| Compound | Space group | Theory | Remark | Debye temperature from elastic constants [K] |
|---|---|---|---|---|
| BaInPt2Sn | P21/m | GGA-PBEsol | - | 154.6 |
| F2H2OV2 | C2/c | PET-OMat-S (machine-learned potential) | - | 462.2 |
| AgAuS2 | C2/m | GGA-PBEsol | - | 165.5 |
| Ni3Pt4Ta2 | C2/m | GGA-PBEsol | - | 339.4 |
| Mg2Pd2Ga3 | C2/m | GGA-PBEsol | - | 336.9 |
| GaB4As4Sb | I-4 | PET-OMAD-S (machine-learned potential) | - | 497.6 |
| Cu4GeSe6Ti | Cm | SevenNet-0 (machine-learned potential) | - | 185.8 |
| AsGa3In3N5 | Cm | PET-OMat-S (machine-learned potential) | - | 370.2 |
| FO3ScSr2 | P4/nmm | GGA-PBEsol | - | 436.6 |
| O4SiTi | I41md | r²SCAN | - | 907.5 |
| Cu4GeSi7Sr4 | Cm | PET-MAD-S 1.6 (machine-learned potential) | - | 400.9 |
| Zr2TiN2 | C2/m | GGA-PBEsol | - | 597.5 |
| BiCa2NZn | P21/m | GGA-PBEsol | - | 271.3 |
| KLiNb2O6 | R3 | SevenNet-0 (machine-learned potential) | - | 324.7 |
| Ta5VSi2 | P-4m2 | r²SCAN | - | 318.9 |
| B2CW2 | Imm2 | PET-MAD-S 1.6 (machine-learned potential) | - | 446.8 |
| Y2PdGa2 | C2/m | GGA-PBEsol | - | 283.3 |
| GaNi2Y | R-3m | GGA-PBEsol | - | 333.4 |
| MnCoAlB2 | Amm2 | GGA-PBEsol | - | 741.2 |
| Sr2In3 | Fdd2 | GGA-PBEsol | - | 205.2 |
| Ir3Ni7 | C2/m | GGA-PBEsol | - | 431.5 |
| Mg4La2NiAu | Amm2 | GGA-PBEsol | - | 250.1 |
| Ag3Cl4Li | I-42m | GGA-PBEsol | - | 105.8 |
| RbSeS2 | P1 | r²SCAN | doubtful: it relaxed to a cell whose proportions differ from the given one's by over 8% | 127.4 |